Computed values

We ran RPBE on W2SiGe3 (Amm2) and found that its electronic DOS in a window of about ±0.2 eV centered on the Fermi energy is 0.255 states/eV per atom.